| crystal | space group | case | functional | remark | result |
|---|---|---|---|---|---|
| monoclinic Pt1 S1 Se1 | C2/m, No. 12 | - | optPBE-vdW | - | volume 22.6 Å³ per atom |
| orthorhombic Ca2 Sr1 Zn2 | Cmmm, No. 65 | - | HISS | without LO-TO splitting | ω_max(Γ) 174 cm-1 |
| tetragonal Pt1 Rh2 V3 | P4/mmm, No. 123 | - | r²SCAN | - | ΔEf -0.47 eV/atom |
| K2CoO2F | P-3m1 | - | r²SCAN | - | ΔEf -1.81 eV/atom |
| tetragonal Al1 Cu1 Rh2 | P4/mmm, No. 123 | - | TM | - | volume 12.9 Å³ per atom |
| Co2Ni2GeSi | P4mm | - | PBEsol+SOC | - | magnetic moment per atom 0.12 μB/atom |
| monoclinic Ba1 Pt1 Sb2 | P2/m, No. 10 | - | BEEF-vdW | - | ΔEf -0.79 eV/atom |
| delafossite AgAlO2 | R-3m | -2.25% uniaxial strain along [1-100], other dimensions held | SOGGA11-X | - | calculated minimum vertical band gap 6.239 eV |
| tetragonal Al4 Se2 Si1 Sn1 | I-4, No. 82 | - | r2SCAN+D3(BJ) | - | volume 24.8 Å³ per atom |
| tetragonal Ba1 Pd1 Si1 Zn2 | I4mm, No. 107 | - | GGA-PBEsol | - | calculated electronic band gap 0.00 eV |
| cubic Al2 Ir1 Rh1 | Fm-3m, No. 225 | - | HSE | - | calculated electronic band gap 0.00 eV |
| orthorhombic Ba1 N8 O1 Si6 | Imm2, No. 44 | under an applied pressure of 6 GPa | GGA-PBEsol | without LO-TO splitting | ω_max(Γ) 1150 cm-1 |
| rhombohedral As2 Cs3 Cu3 | R-3m, No. 166 | - | PET-OMat-S (machine-learned potential) | - | compression modulus 19 GPa |
| SrCuBiS3 | Cmcm | - | GGA-PBEsol | doubtful | directionally averaged hole effective mass (harmonic mean) 1.511 m0 |
| rhombohedral indium monoselenide | - | +3.38% shear, axes [1-100] and [11-20] | vdW-DF2 | - | strain energy per atom 2.108 meV atom⁻¹; shearing stress (τ) 0.588 GPa |
| Li3TaO4 | I-42m | - | r2SCAN+D3(BJ) | doubtful: it includes the strain energy of another functional's geometry | ΔEf -2.67 eV/atom |
| tetragonal Au1 Cu1 Sn1 | I4/mmm, No. 139 | [110] axis strained uniaxially by +3% | optB88-vdW | - | calculated electronic band gap 0.00 eV |
| WPd4 | I4/m | - | GGA-PBEsol | - | wavenumber of the lowest-lying optical phonon at the Brillouin zone centre (negative if imaginary) 128.8 cm-1; basal-plane ρe-ph at 300 K 26.69 μΩ-cm; phonon resistivity ρph parallel to c at T = 300 K 22.42 μΩ-cm; λ 0.330; conduction-electron mean free path at 300 K 5.430 nm |
| In2ZnHfN4 | Pm | - | GGA-PBEsol | - | calculated minimum vertical band gap 0.578 eV |
| monoclinic Cd1 O2 Se2 Zn3 | C2, No. 5 | - | GGA-PBEsol | - | directionally averaged hole effective mass (harmonic mean) 1.939 m0; GH 26.28 GPa; Hill Young's modulus EH 71.85 GPa; highest Gamma-point phonon wavenumber of the calculated cell 452.6 cm-1; Hill-averaged Poisson ratio 0.367; vL (polycrystal) 4.574 km s⁻¹ |
| tetragonal Co4 Cu5 | I4/mmm, No. 139 | - | MACE-MPA-0 (machine-learned potential) | - | stiffness matrix element C44 101.2 GPa; Hill-averaged Poisson ratio 0.309; vL (polycrystal) 5.221 km s⁻¹; isotropic aggregate VS 2.742 km s⁻¹; elastic-constant Debye temperature TD 404.6 K |
| tetragonal As2 Br1 I1 Zn4 | I-4, No. 82 | under biaxial strain of -1.6% in the (100) plane | r²SCAN | - | wavenumber of the lowest-lying optical phonon at the Brillouin zone centre (negative if imaginary) 30.99 cm-1; mean electronic dielectric constant ε∞ 6.683; long-wavelength index of refraction (isotropic average) 2.585 |
| cubic Fe1 Ga1 Rh1 Zr1 | F-43m, No. 216 | - | PET-OMAD-S (machine-learned potential) | - | wavenumber of the lowest-lying optical phonon at the Brillouin zone centre (negative if imaginary) 187.2 cm-1 |
| trigonal Hf2 O9 Pb1 Sr3 | P-3m1, No. 164 | - | GGA-PBEsol | - | ΔEf -2.81 eV/atom |